[r2SCAN meta-GGA] full-Heusler LuNi₂Sn, (111)-oriented surface, nonmagnetic calculation: E_surf = 1.50 J m-2